At the r2SCAN level, a (0001) surface slab of Ti4Al3 (~11 Å thick, outermost Al replaced by In) (remark: doubtful: the cells may be in different spin or electronic states, so their differences needn't come from the stated change) shows a density of states N(E) averaged over approximately E_F ± 0.2 eV of 0.659 states/eV per atom. According to r2SCAN, Br substituting for O (6-fold site) in SrCu2O3 (space group Pmmn) (1 in 24) has an energy of substitution of 3.56 eV.